Cu2O(100) with bridging OH at an areal density of 5.6/nm², standing in for copper's native oxide, reaction C6H11O* + H2O → C6H12O + OH* at a full inhibitor layer of 3-hexyne (bound by hexyne + H* → C6H11*; 2.8 per nm²), 1.43 nm² cell, gas at 10 Pa
functional: transition-state theory on optB88-vdW//r²SCAN+rVV10
remark: r2SCAN+rVV10 missed its lab check on layers' densities and losses; the adsorbed and transition states count from slightly different forms of the surface; the reference surface relaxed to a lower form
log10 of the net rate per site in s⁻¹ at 150 °C, ignoring competing reactions: -4.6
log10 of the net rate per site in s⁻¹ at 250 °C, ignoring competing reactions: -3.6
log10 of the net rate per site in s⁻¹ at 350 °C, ignoring competing reactions: -3.0
log10 of the net rate per site in s⁻¹ at 450 °C, ignoring competing reactions: -2.5